{"compound": "anti-CdI2-type Ti2O", "space_group": "P-3m1", "system": "-1% uniaxial strain along [1-100]", "method": "MS0", "density of states within about 0.2 eV of the Fermi level [states/eV per atom]": 0.324, "mean Fermi velocity [10⁵ m/s]": 4.361, "energy relative to the unstrained cell [meV/atom]": 1.229, "uniaxial stress, positive in tension [GPa]": -3.467}
{"compound": "La2Ni4Sb2CN", "space_group": "C2/m", "method": "DFT-PBEsol", "density of states within about 0.2 eV of the Fermi level [states/eV per atom]": 0.747}
{"compound": "MnCoSi2", "space_group": "P2_1", "method": "SOGGA", "density of states within about 0.2 eV of the Fermi level [states/eV per atom]": 0.768}
{"compound": "MoSn2S2Se4", "space_group": "P3m1", "system": "under 3 GPa pressure", "method": "r2SCAN+rVV10", "density of states within about 0.2 eV of the Fermi level [states/eV per atom]": 0.162}
{"compound": "SrFe2Se6", "space_group": "P-31m", "system": "under 0.5 GPa pressure", "method": "DFT-PBEsol", "remark": "doubtful: the cell's symmetry or starting geometry may have kept it from a lower structure", "density of states within about 0.2 eV of the Fermi level [states/eV per atom]": 0.772, "spin polarisation near the Fermi level [%]": 8.46, "largest spin moment on one atom [μB]": 0.776}
{"compound": "Zr2FeAu", "space_group": "Pmc2_1", "method": "AM05", "density of states within about 0.2 eV of the Fermi level [states/eV per atom]": 0.928}
{"compound": "Al (aluminum)", "space_group": "Fm-3m", "method": "mTASK", "density of states within about 0.2 eV of the Fermi level [states/eV per atom]": 0.280, "mean Fermi velocity [10⁵ m/s]": 17.33}
{"compound": "1T-platinum diselenide", "space_group": "P-3m1", "system": "sheared by +5.4% between the [1-100] and [11-20] axes", "method": "HSE06+D3(BJ)", "density of states within about 0.2 eV of the Fermi level [states/eV per atom]": 0.072}
{"compound": "ZrTi2S3Se3", "space_group": "Cm", "method": "rev-vdW-DF2", "density of states within about 0.2 eV of the Fermi level [states/eV per atom]": 0.210}
{"compound": "LaCdIn2Al4", "space_group": "P4/mmm", "system": "uniaxially strained by +3% along [110]", "method": "MS2", "density of states within about 0.2 eV of the Fermi level [states/eV per atom]": 0.364, "energy relative to the unstrained cell [meV/atom]": 2.448, "uniaxial stress, positive in tension [GPa]": 1.065}
{"compound": "Ir3Ge", "space_group": "Pm-3m", "system": "in the unit cell of Ni3Ge", "method": "HISS", "density of states within about 0.2 eV of the Fermi level [states/eV per atom]": 0.632, "mean Fermi velocity [10⁵ m/s]": 3.456, "shear modulus (Hill average) [GPa]": 298.0, "Young's modulus (Hill average) [GPa]": 813.0, "elastic constant C11 [GPa]": 1190, "elastic constant C12 [GPa]": 901.6}
{"compound": "In2Te", "space_group": "Fmm2", "method": "MS-PBEl", "density of states within about 0.2 eV of the Fermi level [states/eV per atom]": 0.313, "mean Fermi velocity [10⁵ m/s]": 7.011}
{"compound": "La2Rh3Hg", "space_group": "R-3m", "method": "DFT (LDA)", "density of states within about 0.2 eV of the Fermi level [states/eV per atom]": 0.702}
{"compound": "Y3PdLi2", "space_group": "P4/mmm", "method": "MS-PBEl", "density of states within about 0.2 eV of the Fermi level [states/eV per atom]": 0.918}
{"compound": "TiTaWCo", "space_group": "F-43m", "method": "DFT (LDA)", "density of states within about 0.2 eV of the Fermi level [states/eV per atom]": 0.494, "mean Fermi velocity [10⁵ m/s]": 2.986}
{"compound": "Y2Pt3PdGa2", "space_group": "P3m1", "method": "DFT-HSE06", "density of states within about 0.2 eV of the Fermi level [states/eV per atom]": 0.403, "shear modulus (Hill average) [GPa]": 43.82, "Young's modulus (Hill average) [GPa]": 118.2, "elastic constant C11 [GPa]": 198.3, "elastic constant C12 [GPa]": 121.9, "elastic constant C13 [GPa]": 87.32}
{"compound": "AlBN2", "space_group": "P2_1/m", "method": "SOGGA", "density of states within about 0.2 eV of the Fermi level [states/eV per atom]": 0.171}
{"compound": "Zr2IrRu3", "space_group": "R-3m", "method": "WC", "remark": "doubtful: the average over energy may be far from the value at the Fermi level itself, and can even change the other way", "density of states within about 0.2 eV of the Fermi level [states/eV per atom]": 1.131}
{"compound": "Al3N2As", "space_group": "I-4m2", "system": "-1.5% equibiaxial strain in (001)", "method": "DFT (LDA)", "density of states within about 0.2 eV of the Fermi level [states/eV per atom]": 0.125}
{"compound": "UCoGa", "space_group": "P-62m", "system": "+2.4% equibiaxial strain in (0001)", "method": "DFT (LDA)", "density of states within about 0.2 eV of the Fermi level [states/eV per atom]": 1.583, "spin polarisation near the Fermi level [%]": 54.15, "largest spin moment on one atom [μB]": 1.011}
{"compound": "Zn3CdBi", "space_group": "P21/m", "method": "DFT-PBEsol", "density of states within about 0.2 eV of the Fermi level [states/eV per atom]": 0.343}
{"compound": "MnFePd2Ni4", "space_group": "Pmm2", "method": "DFT-r2SCAN", "density of states within about 0.2 eV of the Fermi level [states/eV per atom]": 0.513, "spin polarisation near the Fermi level [%]": -46.25, "largest spin moment on one atom [μB]": 3.778}
{"compound": "SrAuSn2", "space_group": "Cmcm", "method": "optB88-vdW", "density of states within about 0.2 eV of the Fermi level [states/eV per atom]": 0.364}
{"compound": "Ta2W3Ti2", "space_group": "R-3m", "method": "DFT-r2SCAN", "density of states within about 0.2 eV of the Fermi level [states/eV per atom]": 1.123, "shear modulus (Hill average) [GPa]": 67.59, "Young's modulus (Hill average) [GPa]": 183.5, "elastic constant C11 [GPa]": 309.6, "elastic constant C12 [GPa]": 154.7, "elastic constant C13 [GPa]": 171.9}